First-principles data

At the PBEsol level, tetragonal K5CuO2Te (P4/mmm) (remark: without LO-TO splitting) shows a top zone-centre optical mode of 627 cm-1.
At the SOGGA level, monoclinic Pt2AgAu (P2/m) (remark: without LO-TO splitting) shows a top zone-centre optical mode of 209 cm-1.
At the PBEsol level, cubic perovskite BaMoO3 (Pm-3m) (+1% uniaxial strain along [001]) (remark: without LO-TO splitting) shows a top zone-centre optical mode of 564 cm-1.
At the rVV10 level, trigonal ordered In0.125Ga0.875Se0.75S0.25 (P3m1) (at 0.5 GPa) (remark: without LO-TO splitting) shows a top zone-centre optical mode of 306 cm-1.